Computed values

r²SCAN on HSE06 geometries run on zinc-blende GaAs (#216), substitutional O on the As site, charge 0, spin 1/2, about C3v symmetry, nucleus: As with 4 Ga at 2.44 to 2.46 Å, 2.46 Å from the atom with the most spin, mean of 3 alike (remark: this charge is never the stable one) finished: ⁷⁵As nuclear quadrupole coupling constant = 18.5 MHz, spin density integrated over the atom's Voronoi cell = 0.052 electrons
HSE06 hybrid DFT run on alpha-quartz SiO₂, substitutional As on the Si site neighboring substitutional N on the O site, charge +1, spin 1/2, about C1 symmetry, nucleus: As with 3 O at 1.68 Å and 1 N at 1.76 Å, part of the defect, 1.76 Å from the atom with the most spin finished: ⁷⁵As nuclear quadrupole coupling constant = -49.4 MHz, quadrupole asymmetry parameter = 0.53, spin density integrated over the atom's Voronoi cell = 0.004 electrons, s contribution to the site's PAW-sphere spin magnetisation = -0.006 electrons, N_p↑ − N_p↓ in the atom's PAW sphere = -0.011 electrons, atomic d spin population ρ_d (PAW sphere) = 0.009 electrons